Simulation summary

Heusler Rh2NiSn was studied in r2SCAN meta-GGA, where its epitaxial strain on silicon (001) at the optimal symmetry-conserving lattice match equals 11.3 %, its minimum coincidence cell area A_min on Si(001) (misfit ≤ 2%) equals 74 Å², its misfit strain for the best simple symmetry-preserving match to Si(001) equals 11.3 % and its misfit strain for the best simple lattice match to Si(001) equals 11.3 %.

Heusler Pd2MnAl was studied in r2SCAN meta-GGA, where its epitaxial strain on silicon (001) at the optimal symmetry-conserving lattice match equals 11.5 %, its minimum coincidence cell area A_min on Si(001) (misfit ≤ 2%) equals 74 Å², its misfit strain for the best simple symmetry-preserving match to Si(001) equals 11.5 % and its misfit strain for the best simple lattice match to Si(001) equals 11.5 %.

aluminium phosphate (I-4, no. 82) was studied in r2SCAN meta-GGA, where its epitaxial strain on silicon (001) at the optimal symmetry-conserving lattice match equals 9.0 %, its minimum coincidence cell area A_min on Si(001) (misfit ≤ 2%) equals 193 Å², its misfit strain for the best simple symmetry-preserving match to Si(001) equals 9.0 % and its misfit strain for the best simple lattice match to Si(001) equals 7.1 %.

Within r2SCAN meta-GGA, BaSr2GaO4F (I4/mcm, no. 140) is found to have an epitaxial strain on silicon (001) at the optimal symmetry-conserving lattice match of 11.5 %, a minimum coincidence cell area A_min on Si(001) (misfit ≤ 2%) of 163 Å², a misfit strain for the best simple symmetry-preserving match to Si(001) of 11.5 % and a misfit strain for the best simple lattice match to Si(001) of 11.5 %.

BaSr2SiO5 (I4/mcm, no. 140) was studied in r2SCAN meta-GGA, where its epitaxial strain on silicon (001) at the optimal symmetry-conserving lattice match equals 10.0 %, its minimum coincidence cell area A_min on Si(001) (misfit ≤ 2%) equals 163 Å², its misfit strain for the best simple symmetry-preserving match to Si(001) equals 10.0 % and its misfit strain for the best simple lattice match to Si(001) equals 10.0 %.

Sr3AlO4F (I4/mcm, no. 140) was studied in r2SCAN meta-GGA, where its epitaxial strain on silicon (001) at the optimal symmetry-conserving lattice match equals 14.0 %, its minimum coincidence cell area A_min on Si(001) (misfit ≤ 2%) equals 237 Å², its misfit strain for the best simple symmetry-preserving match to Si(001) equals 14.0 % and its misfit strain for the best simple lattice match to Si(001) equals 14.0 %.

MnCoRh3Be (P4/nmm, no. 129) was studied in r2SCAN meta-GGA, where its epitaxial strain on silicon (001) at the optimal symmetry-conserving lattice match equals 4.3 %, its minimum coincidence cell area A_min on Si(001) (misfit ≤ 2%) equals 133 Å², its misfit strain for the best simple symmetry-preserving match to Si(001) equals 4.3 % and its misfit strain for the best simple lattice match to Si(001) equals 4.3 %.